{"formula": "VRh2Pt", "sg": "P4/mmm", "xc": "OFR2", "heat of formation [eV atom⁻¹]": -0.44}
{"formula": "TaRh3", "sg": "P6_3/mmc", "xc": "HSE06", "remark": "doubtful: it includes the strain energy of another functional's geometry", "heat of formation [eV atom⁻¹]": -0.76}
{"formula": "Ba2IrCu", "sg": "R3m", "case": "+1.5% (0001) biaxial strain", "xc": "mBEEF", "density of states within about 0.2 eV of the Fermi energy [states/eV per atom]": 0.458, "⟨vF⟩ [10⁵ m/s]": 2.748, "elastic strain energy [meV per atom]": 3.144, "mean biaxial stress (tension positive) [GPa]": 1.280}
{"formula": "pyrite-type GeO2", "xc": "WC", "lowest optical-branch frequency at the BZ center (negative for an imaginary mode) [cm⁻¹]": 179.1}
{"formula": "Ti2SnGeO8", "sg": "Cmmm", "xc": "PBEsol", "static dielectric constant κ": 108.1}
{"formula": "Sr2SeH2", "sg": "I4/mmm", "xc": "LDA", "lowest optical-branch frequency at the BZ center (negative for an imaginary mode) [cm⁻¹]": 103.5, "average electronic part of the relative permittivity": 5.350, "polarization-averaged long-wavelength refractive index": 2.313, "birefringence (ne − no)": 0.026}
{"formula": "TiWRu4Al2", "sg": "P4/mmm", "xc": "LAK", "computed E_gap [eV]": 0.00}
{"formula": "TiPdNiSn", "sg": "F-43m", "xc": "M06-SX", "mean atomic volume [Å^3/atom]": 15.2}
{"formula": "YTaN2O", "sg": "Fmm2", "xc": "PBEsol", "CBM effective mass [m₀]": 0.43}
{"formula": "Au2SbAsS4", "sg": "P1", "case": "-1% (010) biaxial strain", "xc": "PBEsol", "mean atomic volume [Å^3/atom]": 24.0}
{"formula": "Al5AsSb4", "sg": "I-4", "case": "P = 1 GPa", "xc": "GW (G₀W₀@HSE06)", "computed E_gap [eV]": 1.88}
{"formula": "YTiNO2", "sg": "I2_12_12_1", "xc": "PBEsol", "remark": "without LO-TO splitting", "highest Γ-point phonon frequency [cm⁻¹]": 869}